DFT results

| crystal | symmetry | system | observed | method | remark | result |
|---|---|---|---|---|---|---|
| NiGa2 | Immm | neutral Ni vacancy | - | DFT (r2SCAN) | - | net moment change per monovacancy (ΔM_vac) 0.00 μB |
| Ba2SnS4 | #14 | - | - | G₀W₀@r²SCAN | - | computed smallest vertical QP gap minus fundamental QP gap (G₀W₀ without e–h interaction) 0.00 eV |
| Pt6Si | P4/mmm | (001) surface | - | r²SCAN+rVV10 | - | surface energy per unit area 2.20 J/m2 |
| Ir3O7 | P42/mnm | (001) surface | - | DFT (r2SCAN) | - | ΔE_H2O* (r2SCAN) -0.21 eV; ΔE_NH3* (r2SCAN) -0.31 eV; r²SCAN relative adsorption energy ΔΔE_ads(H2O − NH3) 0.10 eV |
| In2HfN2 | P-3m1 | - | - | DFT (r2SCAN) | - | formation energy per atom -0.72 eV atom⁻¹ |
| Bi3Zn2Ta3O14 | R-3m | - | - | hybrid DFT (HSE06) | - | net magnetic moment μ 0.00 μB/atom |
| Li3Ti3Ta5Co8Si8 | #160 | (11-20)-oriented surface, non-spin-polarized | - | DFT (r2SCAN) | - | electron work function 3.58 eV |
| K2W4O13 | #147 | - | - | r²SCAN+rVV10 | with most of the surface rearranged | fractional area of the dominant set of symmetry-equivalent faces on the Wulff polyhedron 55 %; elongation of the equilibrium crystal shape 1; formation energy at a particle size of 5 nm -2.297 eV atom⁻¹ |
| ScNiB4 | #65 | - | - | DFT (r2SCAN) | - | formation energy per atom -0.60 eV atom⁻¹ |
| Ba3IrO6 | #167 | - | - | DFT (r2SCAN) | - | average volume per atom 17.8 A^3/atom |
| NiHf3S6 | #157 | - | - | DFT (r2SCAN) | - | average volume per atom 19.9 A^3/atom |
| Fe3Ge2O8 | #64 | - | - | hybrid DFT (HSE06) | - | formation energy per atom -1.68 eV atom⁻¹ |
| La4MgSi4 | #62 | - | - | DFT (r2SCAN) | - | largest atomic magnetic moment 0.14 μB; magnetisation μ0M 0.08 T; unsigned degree of spin polarisation at EF 1 %; energetic preference for ferromagnetism over the lowest-lying alternative ordering 12 meV per magnetic atom |
| BaSi(BO3)2 | #148 | - | - | hybrid DFT (HSE06) | - | computed energy gap 6.71 eV |
| Ag5Ga6O12 | #11 | - | - | DFT (r2SCAN) | - | shear modulus G 41 GPa; E-modulus 112 GPa |
| CuSCN | #186 | - | CuSCN (phase not stated): density = 2843 kg/m³ (298 K) | DFT (r2SCAN) | - | density ρ 2.98 g cm⁻³; energy above the lowest-energy combination of other phases 286 meV/atom; cohesive energy 4.68 eV atom⁻¹ |